First-principles data

MACE-MPA-0 (machine-learned potential) predicts that ZrTiMoN3 in I4mm has an elastic constant C44 of 71.09 GPa, a Poisson's ratio (Hill average) of 0.321, a longitudinal speed of sound in a polycrystal of 7.408 km/s, a transverse speed of sound in a polycrystal of 3.807 km/s and an elastic Debye temperature of 572.2 K.

rev-vdW-DF2 predicts that Co3Cu3Sn2 in Pmmm has a magnetic moment of 0.1 μB/atom.

PBEsol predicts that Hf3Pt2NiSi3 in Imm2 has an electron effective mass of 0.90 m_e.

PET-OMat-S (machine-learned potential) predicts that In5PtHf in #123 has a formation energy of -0.2 eV/atom.

LDA gives NiMnCoFe in #10 (remark: not the ground state) a magnetic moment of 0.9 μB/atom. Experiment gives NiMnCoFe (fcc, Fm-3m) a saturation moment per atom of 0.19 μB (as-cast, not at 0 K).

r2SCAN predicts that TlBiCl6 in R-3m has a volume of 33 Å³/atom.

MS-PBEl predicts that MnZrMg2N4 in #10 (fixed Mg2ZrTiN4 cell) has a largest spin moment on one atom of 2.889 μB.

MS2 predicts that MgAgAs-type PtTiGe (+2.4% biaxial strain parallel to (110), zero out-of-plane strain) has a hole mass (harmonic mean over directions) of 0.636 m_e, an energy relative to the unstrained cell of 22.67 meV/atom and a mean in-plane stress, positive in tension of 8.222 GPa.

MACE-MPA-0 (machine-learned potential) gives SnIn3Co2Cu2 in #25 a volume of 17 Å³/atom.

LDA predicts that Ni5Mg in #189 has a density of states within about 0.2 eV of the Fermi level of 1.437 states/eV per atom, a spin polarisation near the Fermi level of -60.88 %, a largest spin moment on one atom of 0.421 μB, a magnetocrystalline anisotropy (positive for an easy axis) of 0.021 meV/atom, a magnetocrystalline anisotropy per volume (positive for an easy axis) of 0.293 MJ/m³ and an orbital moment of the most magnetic element of 0.035 μB.

r2SCAN+SOC predicts that Bi2ZnHf6 in #189 has a density of states within about 0.2 eV of the Fermi level of 0.431 states/eV per atom.

HSE06+D3 predicts that Kr in #194 has a theoretical band gap of 8.6 eV. Experiment gives Kr (solid, Fm-3m) a band gap of 11.61 eV.

r2SCAN predicts that PuSb in P4/mmm (remark: doubtful: it relaxed to a cell whose proportions differ from the given one's by over 8%) has a formation energy of -0.9 eV/atom. In the lab, PuSb (Fm-3m) shows a formation enthalpy of -150 kJ/mol, or -0.77732 eV/atom (298 K).

PBEsol predicts that GaCoFe in #107 has a formation energy of -0.2 eV/atom.

PET-OMAD-S (machine-learned potential) gives CdSrRb2As2 in #115 a formation energy of -0.6 eV/atom.

r2SCAN gives Ru6TiGe6 in #191 a density of states within about 0.4 eV of the Fermi level of 0.671 states/eV per atom, a spin polarisation near the Fermi level of -20.90 % and a largest spin moment on one atom of 0.723 μB.

MACE-MPA-0 (machine-learned potential) predicts that CrZr2HfC4 in #2 (ordered variant in P-1) has a shear modulus (Hill average) of 138.3 GPa, a Young's modulus (Hill average) of 339.1 GPa, a highest zone-centre vibration of the computed cell of 686.8 cm⁻¹, an energy relative to the C2/m order of 2.648 meV/atom, a Poisson's ratio (Hill average) of 0.227 and a longitudinal speed of sound in a polycrystal of 6.963 km/s.

HSE06 predicts that Ag4CaP2 in #65 has a theoretical band gap of 0.0 eV.

HSE06 gives fluorite-type Sn2Pt in #225 (under +2.25% shear between [110] and [001]) a theoretical band gap of 0.0 eV.

SCAN0 predicts that BaSiO3 in #19 has a theoretical smallest direct gap of 7.511 eV and a median energy of the optical transitions of 14.35 eV.

r2SCAN+rVV10 gives NiPtFe4 in #191 (remark: doubtful) a volume of 12 Å³/atom.

PET-OMat-S (machine-learned potential) predicts that MnWCaP2 in #119 (+1% uniaxial deformation along [100]) has a volume of 18 Å³/atom.

SevenNet-l3i5 (machine-learned potential) predicts that La2STeH2 in #164 has a volume of 20 Å³/atom.

r2SCAN predicts that Sc4CoRu3C8 in I-42m (at 3 GPa) has a density of states within about 0.4 eV of the Fermi level of 0.414 states/eV per atom.